1. Zr4ZnInC2 [P-6m2], (11-20) surface, 5.0 Å film: r²SCAN+D3(BJ) work function 3.31 eV
2. STe [P1, triclinic]: MS1 calculated widest gap near the Fermi level 0.920 eV, calculated gap between filled and empty levels 0.920 eV
3. AuIn4Ni [P4/mmm, tetragonal], neutral antisite In on the Au sublattice, 24-atom cell, from the pure elements: optPBE-vdW formation energy 1.06 eV
4. FeB4 [Pnnm], (001) surface, 6.0 Å film: PET-OMat-S (machine-learned potential) surface energy 2.53 J/m²
5. niobium pentoxide (Nb2O5) [Pmmn, orthorhombic]: rVV10 hole mass (harmonic mean over directions) 2.217 m_e
6. Al3In2P5 [C2, monoclinic], Ge substitutional on In, 1 in 6: MS0 net spin moment of the cell 0.998 μB, largest spin moment on one atom 0.138 μB
7. AsRhS [P2_13, cubic]: PBEsol+DMFT largest lasting moment of a d shell in the paramagnet 0.004 μB, largest instantaneous moment of a d shell 1.176 μB
8. Lu5ScSiZn5 [Cmm2, orthorhombic]: r2SCAN meta-GGA mean distance from Lu to its 8 nearest neighbours 2.972 Å